First-principles data

PBE gives Sc₂YInO₆ (R3) (remark: doubtful: it includes the strain energy of another functional's geometry) an enthalpy of mixing ΔH_mix from the R3c end members ScInO₃ and ScYO₃ of 9.293 meV per atom.